According to r2SCAN, BaLaPd<sub>4</sub> in F-43m, cubic has an average volume per atom of 21 Å3/atom.